{"formula": "CNb2Si", "sg": "#194", "xc": "DFT (r2SCAN)", "permittivity at 633 nm (ε1)": 2.4, "permittivity at 633 nm (ε2)": 36}
{"formula": "FeGeF4", "sg": "C2/c", "xc": "r2SCAN+U+rVV10 shifted to the HSE06 gap", "onset of direct absorption at 1 per μm [eV]": 4.05, "theoretical onset above band gap [eV]": 0.43, "onset of direct absorption at 10 per μm [eV]": 4.49, "direct absorption at 589 nm [per μm]": 0.00, "efficiency of an ideal solar cell 0.5 μm thick by direct absorption [%]": 0.1}